C16 Zr2Fe; r2SCAN+rVV10; N(E) within ~0.4 eV of E_F 0.962 states/eV per atom
BaSrNF (R3m), (11-20) surface, 7.7 Å film; PBE; EA 1.3 eV
Pb5 S4 Te1 (C2/m, No. 12), (100) slab, 12.4 Å thick film; PW91; calculated smallest valence-to-conduction band gap at the same k-point 0.811 eV
Hf3CN2 (P-3m1), under +0.8% of biaxial strain in the (0001) plane ({111} on the underlying cubic axes); PBE; N(E) within ~0.4 eV of E_F 0.280 states/eV per atom